Simulation summary

HSE06 run on rhombohedral Nb₆ScCl₁₈ (R3̄, no. 148) finished: calculated VBM–CBM gap = 0.7 eV
r2SCAN run on orthorhombic AlCo₂Tb₂ (Immm, no. 71) finished: paramagnetic Curie temperature θp with 4f moments omitted = 441 K, fastest spin-wave speed = 36 km/s
r2SCAN with spin–orbit coupling run on Na2Mn2CrS6 (C2/m) finished: orbital moment μL of Mn with magnetisation parallel to [2 0 1̄] = -0.001 Bohr magnetons, orbital moment μL of Cr with magnetisation parallel to [2 0 1̄] = -0.017 Bohr magnetons, m_orb(Mn) for M ∥ b = 0.003 Bohr magnetons, m_orb(Cr) for M ∥ b = -0.017 Bohr magnetons
r2SCAN run on rhombohedral Pt₂MgLi₂Si₂ (R3̄m, no. 166) finished: EFG Vzz (Pt) = 22.1 ×10²¹ V/m²
r2SCAN with spin–orbit coupling run on AgCuAl2O4 (P-6m2) (remark: The undoped crystal's own electrons and holes change the coefficient by 10 μV/K or more up to 10¹⁸ per cm³ at 900 K, and the second set's often at heavier doping and lower temperature too. Those values hang on the gap, and on giving electrons and holes the same relaxation time. r2SCAN usually makes a gap too narrow. HSE06 gives these bands a gap of 2.34 eV) finished: electrical conductivity per relaxation time σ/τ of the undoped material at 600 K = 8.1e-05 ×10¹⁸ per Ω m s
r2SCAN run on monoclinic AuAg₂Sr₂ (C2/m, no. 12) finished: EFG Vzz (Au) = 15.7 ×10²¹ V/m², EFG asymmetry parameter η at the Au site = 0.37, modulus of the gold nuclear quadrupole coupling e²Qq/h = 208 MHz, highest Au NQR frequency = 106 MHz
r2SCAN with spin–orbit coupling run on Ti2FeNiPt2Ga2 (P-4m2) finished: MAE/V = -0.31 MJ/m³, MAE = -0.21 meV per magnetic atom
r2SCAN with HSE06 band edges run on Mg4TiN4 (P-1), O on N's site, site 2i at 0.34 0.32 0.53, in the growth that favours it most (remark: further charges may be stable) finished: defect formation energy at mid-gap = -0.40 eV
r2SCAN with spin–orbit coupling run on monoclinic AlNi₄Fe (C2/m, no. 12) finished: MAE/V = 0.0096 MJ/m³, MAE = 0.0040 meV per magnetic atom
r2SCAN+rVV10 run on Sn(100)/rock salt-type KBr(001) interface finished: film–substrate separation = 3.55 Å
r2SCAN run on Tm2OsB6 (Pbam) finished: EFG Vzz (Os) = 6.26 ×10²¹ V/m², EFG asymmetry parameter η at the Os site = 0.79, modulus of the osmium nuclear quadrupole coupling e²Qq/h = 130 MHz, highest Os NQR frequency = 71.5 MHz
r2SCAN with spin–orbit coupling run on tetragonal Pt₆FeMo (P4/mmm, no. 123) finished: m_orb(Mo) for M ∥ b = 0.015 Bohr magnetons, m_orb(Fe) for M ∥ b = 0.078 Bohr magnetons, orbital moment of Mo for a-axis magnetisation = 0.008 Bohr magnetons, orbital moment of Fe for a-axis magnetisation = 0.063 Bohr magnetons
HSE06 with spin–orbit coupling run on orthorhombic MgSr₂P₂ (Cmc2₁, no. 36) finished: Seebeck coefficient along a at zero doping and T = 900 K = -720 μV K⁻¹, undoped thermopower at 900 K with ∇T along b = -209 μV K⁻¹, undoped c-axis Seebeck coefficient at 900 K = -445 μV K⁻¹
r2SCAN run on monoclinic Cd₂AuLi₂ (C2/m, no. 12), Mössbauer hyperfine parameters of 197Au finished: Au quadrupole splitting = 0.99 mm/s, EFG Vzz (Au) = 9.35 ×10²¹ V/m², EFG asymmetry parameter η at the Au site = 0.00
HSE06 with spin–orbit coupling run on orthorhombic CaLiN (Pnma, no. 62), holes finished: thermoelectric power at 900 K and a carrier density of 1e+18 cm⁻³ = 866 μV K⁻¹, thermoelectric power at 900 K and a carrier density of 1e+19 cm⁻³ = 668 μV K⁻¹, thermoelectric power at 900 K and a carrier density of 1e+20 cm⁻³ = 470 μV K⁻¹, thermoelectric power at 900 K and a carrier density of 1e+21 cm⁻³ = 276 μV K⁻¹
r2SCAN run on rhombohedral AuAgMgSr (R3m, no. 160) finished: modulus of the gold nuclear quadrupole coupling e²Qq/h = 270 MHz, highest Au NQR frequency = 135 MHz
r2SCAN run on NaCu3F8 (C2/m) finished: energy above hull (E_hull) = 0.0 meV/atom, cohesion energy = 3.67 eV atom⁻¹, density ρ = 4.37 g/cc
r2SCAN run on hexagonal Sn₃AuNa₂ (P6₃/mmc, no. 194), Mössbauer hyperfine parameters of 197Au finished: Au quadrupole splitting = 3.72 mm/s, EFG Vzz (Au) = 35.1 ×10²¹ V/m², EFG asymmetry parameter η at the Au site = 0.00
r2SCAN run on orthorhombic PtRh₅Cr₆ (Immm, no. 71) finished: EFG Vzz (Pt) = 4.27 ×10²¹ V/m², EFG asymmetry parameter η at the Pt site = 0.20
r2SCAN run on orthorhombic NiMnLa₂Si₄ (Amm2, no. 38) finished: Curie–Weiss temperature = 189 K
r2SCAN run on ZrFeIrIn (F-43m) finished: energy above hull (E_hull) = 132 meV/atom, electronic density of states at the Fermi level N(EF) = 0.35 per eV per atom, bare Sommerfeld coefficient = 3.28 mJ/(mol K²)
r2SCAN with spin–orbit coupling run on HfTiMoCo (F-43m) finished: orbital moment μL of Ti with magnetisation parallel to [1 1̄ 1] = -0.016 Bohr magnetons, orbital moment μL of Mo with magnetisation parallel to [1 1̄ 1] = 0.003 Bohr magnetons, orbital moment μL of Co with magnetisation parallel to [1 1̄ 1] = 0.044 Bohr magnetons, orbital moment μL of Ti with magnetisation parallel to [110] = -0.006 Bohr magnetons, orbital moment μL of Mo with magnetisation parallel to [110] = 0.001 Bohr magnetons, orbital moment μL of Co with magnetisation parallel to [110] = 0.045 Bohr magnetons
r2SCAN with HSE06 band edges run on Ba2MgSi2O7 (C2/c), La on Ba's site, in the growth that favours it most (remark: further charges may be stable) finished: formation energy at the VBM for charge state +1 = -3.69 eV
r2SCAN with HSE06 band edges run on rock-salt yttrium nitride, calcium on the yttrium site (Ca_Y), in the growth that favours it most finished: defect formation energy at mid-gap = 0.53 eV